DFT results

crystal	case	theory	remark	result
the reaction MoOBr4* → MoOBr3* + Br* on Mo(111)	-	harmonic transition-state theory on r2SCAN+rVV10//rev-vdW-DF2	the same calculation in rev-vdW-DF2 missed its lab check on barriers; no saddle, as the path falls straight to the products; a reactant or product has no intact minimum; further bonds break past the saddle	common logarithm of the rate constant of the back reaction in s⁻¹ per site, at 300 °C and unit coverages 9.4
reaction W((CH3)3CN)* → W(CH3C(CH2)(CH3)N)* + H* on W(110)	-	harmonic transition-state theory on RPBE//rev-vdW-DF2	the barrier may be far too high, as the path may not begin at the reactant's lowest pose	common logarithm of the rate constant of the back reaction in s⁻¹ per site, at 300 °C and unit coverages -0.2
the reaction SiH3OH* → SiH3* + OH* on Ru(10-15)	-	harmonic transition-state theory on rev-vdW-DF2	this method missed its lab check on barriers; it probably has a faster way to split; only an estimate, as no saddle converged; a reactant or product has no intact minimum	common logarithm of the rate constant of the back reaction in s⁻¹ per site, at 300 °C and unit coverages 2.8
elementary step Al(CH3CH(CH2)CH3)3* + IrCl(CO)3* → Al(CH3CH(CH2)CH3)3Cl* + Ir(CO)3* on IrAl(110) with mixed Al/Ir termination	-	harmonic transition-state theory on optB88-vdW//rev-vdW-DF2	the same calculation in rev-vdW-DF2 missed its lab check on barriers; a bond is so stretched that an adsorbate may be little more than its pieces; only an estimate, as no saddle converged	common logarithm of the rate constant of the back reaction in s⁻¹ per site, at 300 °C and unit coverages 6.7
Br transfer from adsorbed SiBrI to the Si/Ti-terminated C54-TiSi2(131) surface (unit cell with a < b < c) to give SiI* and Br*	-	harmonic transition-state theory on RPBE//rev-vdW-DF2	the surface itself rearranges; a lower minimum than the products' lies just after the saddle; the barrier may be far too high, as the path may not begin at the reactant's lowest pose; the saddle is mainly another motion than the bond's breaking	common logarithm of the rate constant of the back reaction in s⁻¹ per site, at 300 °C and unit coverages 7.5
Ti(C2H4)(CH3)Cl2* → Ti(CH3)Cl2* + C2H4* on Al-terminated γ-TiAl(110)	-	harmonic transition-state theory on RPBE//rev-vdW-DF2	may include the slab's own magnetism	common logarithm of the rate constant of the back reaction in s⁻¹ per site, at 300 °C and unit coverages 12.8
TaI3* + NH* formation from Ta(NH)I3* on the (10-11) plane of ε-TaN with a terminating N layer	-	harmonic transition-state theory on optB88-vdW//rev-vdW-DF2	the same calculation in rev-vdW-DF2 missed its lab check on barriers; only an estimate, as no saddle converged; a reactant or product has no intact minimum	common logarithm of the rate constant of the back reaction in s⁻¹ per site, at 300 °C and unit coverages 4.5
Al(CH3)2ClI* → Al(CH3)2I* + Cl* on the Al-terminated Al3Ti(110) surface	-	harmonic transition-state theory on r2SCAN+rVV10//rev-vdW-DF2	the same calculation in rev-vdW-DF2 missed its lab check on barriers; an adsorbate has partly split; a lower path, on which other bonds change too, may exist	common logarithm of the rate constant of the back reaction in s⁻¹ per site, at 300 °C and unit coverages 5.8
CH3OH* → CH2OH* + H* on the Al-terminated Al3Ta(110) surface	-	harmonic transition-state theory on optB88-vdW//rev-vdW-DF2	the same calculation in rev-vdW-DF2 missed its lab check on barriers; a lower minimum than the products' lies just after the saddle	common logarithm of the rate constant of the back reaction in s⁻¹ per site, at 300 °C and unit coverages 1.2
the reaction SiClI* → SiCl* + I* on Ni-terminated δ-Ni2Si(100) (axes b < a < c)	-	harmonic transition-state theory on RPBE//rev-vdW-DF2	the saddle has no imaginary mode on a rigid slab	common logarithm of the rate constant of the back reaction in s⁻¹ per site, at 300 °C and unit coverages 5.8
the reaction IrCp(CO)2* → IrCp(CO)* + CO* on Ir(211)	-	harmonic transition-state theory on rev-vdW-DF2	this method missed its lab check on barriers; it probably has a faster way to split	common logarithm of the rate constant of the back reaction in s⁻¹ per site, at 300 °C and unit coverages 6.1; log10 of the reaction probability per incident gas molecule at 300 °C 0.0
the reaction Al(C2H5)(hfac)* → Al(C2H5)* + hfac* on Al-terminated θ-CuAl2(001)	hfac: hexafluoroacetylacetonate	harmonic transition-state theory on r2SCAN+rVV10//rev-vdW-DF2	the same calculation in rev-vdW-DF2 missed its lab check on barriers; the surface itself rearranges; no saddle was found on the path	common logarithm of the rate constant of the back reaction in s⁻¹ per site, at 300 °C and unit coverages 7.3
the reaction Al(CH2CHCH2)(CH3)2* → Al(CH3)2* + CH2CHCH2* on Al/Co-terminated CoAl(110)	-	harmonic transition-state theory on rev-vdW-DF2	this method missed its lab check on barriers; only an estimate, as no saddle converged	common logarithm of the rate constant of the back reaction in s⁻¹ per site, at 300 °C and unit coverages 11.5; log10 of the reaction probability per incident gas molecule at 300 °C 0.0
CO2* → CO* + O* step on the Si-terminated PtSi(011) slab (axes b < a < c)	-	harmonic transition-state theory on RPBE//rev-vdW-DF2	the surface itself rearranges	common logarithm of the rate constant of the back reaction in s⁻¹ per site, at 300 °C and unit coverages 12.1
decomposition of adsorbed SiHBr to adsorbed SiH and adsorbed Br on the silicon-terminated (10-11) face of hexagonal MoSi2	-	harmonic transition-state theory on optB88-vdW//rev-vdW-DF2	the same calculation in rev-vdW-DF2 missed its lab check on barriers; the surface itself rearranges	common logarithm of the rate constant of the back reaction in s⁻¹ per site, at 300 °C and unit coverages 5.5
the reaction CH3Cl* → CH3* + Cl* on Co(0001)	-	harmonic transition-state theory on RPBE//rev-vdW-DF2	-	common logarithm of the rate constant of the back reaction in s⁻¹ per site, at 300 °C and unit coverages -0.9; log10 of the reaction probability per incident gas molecule at 300 °C -7.1
elementary step SiCl4* → SiCl3* + Cl* at the Co/Si-terminated (110) surface of CoSi2	-	harmonic transition-state theory on RPBE//rev-vdW-DF2	the saddle is mainly another motion than the bond's breaking	common logarithm of the rate constant of the back reaction in s⁻¹ per site, at 300 °C and unit coverages 0.5; log10 of the reaction probability per incident gas molecule at 300 °C -13.3
the reaction RuH2(PF3)4* → RuH2(PF3)3* + PF3* on Al-terminated RuAl(100)	-	harmonic transition-state theory on r2SCAN+rVV10//rev-vdW-DF2	the same calculation in rev-vdW-DF2 missed its lab check on barriers; an adsorbate has partly split; only an estimate, as no saddle converged	common logarithm of the rate constant of the back reaction in s⁻¹ per site, at 300 °C and unit coverages -5.8
reaction Al(dmap)Cl* → Al(dmap)* + Cl* on Al/Ni-terminated NiAl(110)	dmap: 1-dimethylamino-2-propoxide	harmonic transition-state theory on rev-vdW-DF2	this method missed its lab check on barriers; a lower minimum than the products' lies just after the saddle	common logarithm of the rate constant of the back reaction in s⁻¹ per site, at 300 °C and unit coverages 13.1
SiHCl3* dissociation to SiCl3* + H* over the Ru/Si-terminated CsCl-type RuSi(110) slab	-	harmonic transition-state theory on RPBE//rev-vdW-DF2	the path may rise further; it probably has a faster way to split; only an estimate, as no saddle converged	common logarithm of the rate constant of the back reaction in s⁻¹ per site, at 300 °C and unit coverages 3.2; log10 of the reaction probability per incident gas molecule at 300 °C -8.0
the reaction RhCp(CO)2* → Rh(cyclo[CCHCHCHCH])(CO)2* + H* on Rh(211)	-	harmonic transition-state theory on RPBE//rev-vdW-DF2	the barrier may be too low, as DFT didn't follow the whole path; it probably has a faster way to split	common logarithm of the rate constant of the back reaction in s⁻¹ per site, at 300 °C and unit coverages 9.8; log10 of the reaction probability per incident gas molecule at 300 °C 0.0
elementary step SiCl3N(C(CH3)(NCH3))(CH3)* → SiCl2N(C(CH3)(NCH3))(CH3)* + Cl* on NiSi(111) with mixed Ni/Si termination	-	harmonic transition-state theory on RPBE//rev-vdW-DF2	-	common logarithm of the rate constant of the back reaction in s⁻¹ per site, at 300 °C and unit coverages -6.5; log10 of the reaction probability per incident gas molecule at 300 °C -20.0
the reaction Mo(NH3)F2* → MoF2* + NH3* on Mo/N-terminated β-Mo2N(001)	-	harmonic transition-state theory on RPBE//rev-vdW-DF2	the program warned about an electronic state	common logarithm of the rate constant of the back reaction in s⁻¹ per site, at 300 °C and unit coverages 7.5
elementary step CoH(PF3)3* → Co(PF3)3* + H* at the Co/Si-terminated (100) surface of CoSi	-	harmonic transition-state theory on r2SCAN+rVV10//rev-vdW-DF2	the same calculation in rev-vdW-DF2 missed its lab check on barriers; the slab's lower magnetic state isn't used	common logarithm of the rate constant of the back reaction in s⁻¹ per site, at 300 °C and unit coverages 9.9